Computed values

Calculations on GaAl2BP4 in #6 with hybrid DFT (HSE06) yield a unit-cell parameter a of 5.286 Å, a lattice parameter b of 3.667 Å, a lattice constant c of 7.429 Å, a density of 2.980 g/cm^3, a mean nearest-neighbor separation of 2.179 Å and a lattice angle β of the conventional cell of 90.09 °.
With DFT-PBEsol, we obtain for Ba4Te3O in #221 a m_e* of 0.36 m₀.
With DFT-PBEsol, we obtain for CrIr in #51 (remark: without LO-TO splitting) a highest Γ-point phonon frequency of 279 cm-1.
Calculations on Al4S4TeSe in #8 ((100) biaxial strain, ε = -4.5%) with HSEsol yield a calculated E_g (direct) of 1.550 eV.
Calculations on Mg2CdHgSSe3 in Amm2 with DFT-PBEsol yield a hole eff. mass (directional harmonic avg.) of 0.290 m₀, a G_Hill of 15.24 GPa, a VRH-averaged elastic modulus E of 41.57 GPa, a highest phonon frequency at q = 0 for the cell used in the calculation of 324.0 cm-1, an E_mix (ref. Cd3HgSSe3 and Mg3HgSSe3, both Amm2) of -2.082 meV atom⁻¹ and a ν (Hill average) of 0.364.
With hybrid DFT (HSE06), we obtain for Sc3NiCu2 in Cmmm (at 8 GPa) a lowest optical phonon frequency at Γ (imaginary shown as negative) of 53.28 cm-1.
Calculations on WPt2Co in #65 with PBEsol+DMFT yield a maximum long-time d-shell magnetic moment in the paramagnetic phase of 1.679 μB and a largest instantaneous d-shell moment m_inst of 1.879 μB.
Calculations on ordered Mg0.5Zn0.5O in #141 (P = 7.5 GPa) with PBEsol+U yield a volume per atom of 8.7 A^3/atom.